{"formula": "gaseous La(SH)", "case": "name: (sulfanyl)lanthanum", "xc": "r2SCAN-D4//ωB97X-D3(BJ)", "remark": "not checked against measurements; not a one-electron transition, so may not be a spectrum's first strong band", "vertical ionization energy [eV]": 5.60}
{"formula": "gaseous VEtCl3", "case": "name: trichloro(ethyl)vanadium", "xc": "PBE0-D3(BJ)//ωB97X-D3(BJ)", "remark": "not checked against measurements", "vertical ionization energy [eV]": 8.76, "adiabatic ionization energy [eV]": 8.54, "vertical electron affinity [eV]": 2.74, "adiabatic electron affinity [eV]": 3.21, "anion vertical detachment energy [eV]": 3.64}